| compound | space group | functional | unscreened plasma energy of free electrons [eV] | lowest plasmon [eV] | plasmonic quality −ε1/ε2 at 633 nm | sunlight absorbed by an opaque piece [%] | daylight through a 10 nm film [%] | mean interband ε2 from 800 to 2500 nm |
|---|---|---|---|---|---|---|---|---|
| ThAu₂Hg | Fm3̄m, #225 | DFT (r2SCAN) | 6.05 | 12.18 | 1.2 | 32 | 51 | 37 |